Simulation summary

compound & system & theory & remark & result \\
\hline
amorphous SiO2 with 4.1×10¹⁴ OH/cm² & MoO2Cl2 adsorbed on a full inhibitor layer of octylphosphonic acid (bound by OctPO3H2 + OH* → PC8H18O3* + H2O; 4.1 per nm²), 1.45 nm² surface unit cell & r2SCAN+rVV10 & not checked against measurements; one patch of a glass that a learned potential made; the slab has a lower form & molecular adsorption energy, E(surface + molecule) − E(surface) − E(molecule) -0.52 eV \\
bare Ru(0001) & reaction HfCl4 → HfCl3* + Cl* at a full inhibitor layer of 1,2-ethanedithiol (bound by ethanedithiol → C2H5S2* + ½ H2; 3.2 per nm²), less one molecule per cell,, 1.57 nm² cell, gas at 10 Pa & transition-state theory on rev-vdW-DF2//r2SCAN+rVV10 & not checked against measurements; from a constrained structure, not a true saddle; the product can fall back, so it assumes a further step that takes 1 s; with estimated vibrations & log10 of the site-normalized net reaction rate in s⁻¹ at 150 °C, with competing channels neglected 1.8; log10 of the site-normalized net reaction rate in s⁻¹ at 250 °C, with competing channels neglected 1.5; log10 of the site-normalized net reaction rate in s⁻¹ at 350 °C, with competing channels neglected 1.4 \\
0.50 ML O/W(110) in the (2×1) phase (3-fold hollow sites) & reaction Ru(tmm)(CO)3 → Ru(tmm)(CO)2* + CO* (Ru(tmm)(CO)3 = tricarbonyl(trimethylenemethane)ruthenium) at a full inhibitor layer of aniline (bound by aniline → C6H6N* + ½ H2; 3.5 per nm²), 1.70 nm² surface unit cell & optB88-vdW//r2SCAN+rVV10 & not checked against measurements; from a constrained structure, not a true saddle & ΔE_TS (vs. separated reactants) 3.26 eV; E_a from the adsorbed state 3.81 eV; ΔE‡ shift of the TS level by the inhibitor (inhibited − uninhibited, best site on each) 3.86 eV \\
amorphous HfO2 with 6.7×10¹⁴ OH/cm² & Hf(NO3)4 adsorbed on a full inhibitor layer of acetic acid (bound by AcOH + OH* → C2H3O2* + H2O; 6.7 per nm²), less one molecule per cell,, 1.19 nm² surface unit cell & HSE06-D3(BJ)//r2SCAN+rVV10 & not checked against measurements; includes a rearrangement of the surface; one patch of a glass that a learned potential made & molecular adsorption energy, E(surface + molecule) − E(surface) − E(molecule) -1.52 eV \\
clean (111) surface of copper & reaction RuO4 → RuO4* (between the inhibitors) at a full inhibitor layer of butyltrihydroxysilane (bound by Si(nBu)(OH)3 → SiC4H11O3* + ½ H2; 5.4 per nm²), less one molecule per cell,, 1.48 nm² surface unit cell & r2SCAN+rVV10 & not checked against measurements; the inhibitors move aside, over an unknown barrier; the reference layer relaxed to a lower form & adsorbed-product state energy with respect to the isolated reactants -2.28 eV \\
clean TiN(100) surface & reaction MoCl5 → MoCl4* + Cl* at a full inhibitor layer of iodoethane (bound by EtI → C2H5* + I*; 1.7 per nm²), less one molecule per cell,, 10 Pa gas pressure, 1.78 nm² cell & transition-state theory on r2SCAN+rVV10 & not checked against measurements; an unconfirmed saddle; its electronic state is in doubt; the inhibitors move aside, over an unknown barrier; with estimated vibrations & Arrhenius E_a of the reaction from the adsorbed state at 400 °C 1.12 eV; log10(ν / s⁻¹) of the reaction out of the adsorbed state at 400 °C 13.2; base-10 logarithm of the unimolecular rate constant from the adsorbed state in s⁻¹ at 400 °C 4.8; log10 of the backward rate constant (s⁻¹) at 400 °C 3.4; base-10 logarithm of the per-site forward rate in s⁻¹ at 400 °C, assuming no reverse reaction 4.0 \\
clean (110) surface of molybdenum & reaction Si(OH)(OtBu)3 → Si(OtBu)3* + OH* (Si(OH)(OtBu)3 = tris(tert-butoxy)(hydroxy)silane) at a full inhibitor layer of butanethiol (bound by BuSH → C4H9S* + ½ H2; 5.9 per nm²), less one molecule per cell,, 1.54 nm² surface unit cell & optB88-vdW//r2SCAN+rVV10 & not checked against measurements; a structure isn't fully relaxed; a surface atom is drawn up, over an unknown barrier; from a constrained structure, not a true saddle & ΔE_TS (vs. separated reactants) 6.50 eV; E_a from the adsorbed state 7.54 eV; ΔE‡ shift of the TS level by the inhibitor (inhibited − uninhibited, best site on each) 8.21 eV \\